Calculated properties

a 5-layer stack of BN in Ab Bc Ca Ac Cb stacking (atomic planes listed from the bottom, A/B/C for anions and a/b/c for cations) was studied in optB86b-vdW (remark: not checked against measurements), where its valence band edge referenced to the upper vacuum level equals -5.575 eV and its CB edge position vs. top vacuum level equals -1.605 eV.

Within r2SCAN+rVV10, a 3-layer stack of GaSe in AbbA CaaC AccA stacking (sites lettered from the bottom, anions in capitals) (remark: not checked against measurements) is found to have a valence-band maximum (VBM) energy referenced to the upper vacuum level, at a fraction 0.11 of the path from Γ to K of -5.573 eV, a contribution of layer 1 from the bottom to the valence band maximum of 27 %, a contribution of layer 2 from the bottom to the valence band maximum of 50 %, a contribution of layer 3 from the bottom to the valence band maximum of 24 %, a vacuum-aligned CBM at the Gamma point (top-side vacuum reference) of -3.740 eV and a wavefunction weight on layer 1 from the bottom at the conduction band edge Ec of 29 %.

Within LDA, the AbbA CbA structure of the antiparallel (AP) bilayer with HfS2 above GaS (site order bottom to top, uppercase = anion, coherently strained layers) (remark: not checked against measurements) is found to have a valence band edge referenced to the upper vacuum level of -6.256 eV and a CB edge position vs. top vacuum level of -5.499 eV.

Within optB86b-vdW, a bilayer of α-In2Se3 (fourfold side up) on α-In2Se3 (fourfold side down) in AbBcA BcAaB stacking (atomic planes listed from the bottom, A/B/C for anions and a/b/c for cations) (remark: not checked against measurements) is found to have a valence band edge referenced to the upper vacuum level of -5.191 eV and a CB edge position vs. top vacuum level of -4.685 eV.

an α-In2Se3-type Ga2Se3 bilayer with AcBbA BcCaB stacking and the fourfold-coordinated cations of both layers next to the interface (atomic planes listed from the bottom, A/B/C for anions and a/b/c for cations) was studied in r2SCAN+rVV10 (remark: not checked against measurements), where its Ev relative to the top-surface vacuum level (maximum at k = 0.32 × ΓM from Γ) equals -6.370 eV, its contribution of layer 1 from the bottom to the valence band maximum equals 2 %, its contribution of layer 2 from the bottom to the valence band maximum equals 98 %, its vacuum-aligned CBM at the Gamma point (top-side vacuum reference) equals -5.115 eV, its wavefunction weight on layer 1 from the bottom at the conduction band edge Ec equals 50 % and its wavefunction weight on layer 2 from the bottom at the conduction band edge Ec equals 50 %.

Within PBEsol with spin-orbit coupling, monolayer SnTe in the SnS structure (under -4% biaxial strain, relaxed from a polar initial structure) (remark: not checked against measurements; it has no polar well) is found to have a valence-band maximum (VBM) energy referenced to the upper vacuum level, at a fraction 0.80 of the path from Γ to Y of -3.425 eV and a conduction band minimum relative to the vacuum above (at 0.80 of the way from Γ to X) of -3.271 eV.

Within r2SCAN+rVV10, monolayer PtSe2 on monolayer SnS2 (parallel, AbC AbC stacking) (site order bottom to top, uppercase = anion, coherently strained layers) (remark: not checked against measurements) is found to have a valence-band maximum (VBM) energy referenced to the upper vacuum level, at a fraction 0.10 of the path from Γ to K of -5.939 eV, a contribution of layer 1 from the bottom to the valence band maximum of 0.00 %, a contribution of layer 2 from the bottom to the valence band maximum of 100 %, an E_CBM at M w.r.t. the vacuum above the top surface of -5.265 eV, a wavefunction weight on layer 1 from the bottom at the conduction band edge Ec of 95 % and a wavefunction weight on layer 2 from the bottom at the conduction band edge Ec of 5 %.

Within HSE06 on r2SCAN+rVV10 geometries, a parallel bilayer of GaSe-type AlS on H-MoTe2 in AbA CaaC stacking (sites lettered from the bottom, anions in capitals, strained to a common lattice) (remark: not checked against measurements) is found to have a valence band edge Ev(K) relative to the vacuum above the top surface of -5.157 eV, a contribution of layer 1 from the bottom to the valence band maximum of 100 %, a contribution of layer 2 from the bottom to the valence band maximum of 0.00 %, an E_CBM at M w.r.t. the vacuum above the top surface of -3.930 eV, a wavefunction weight on layer 1 from the bottom at the conduction band edge Ec of 4 % and a wavefunction weight on layer 2 from the bottom at the conduction band edge Ec of 96 %.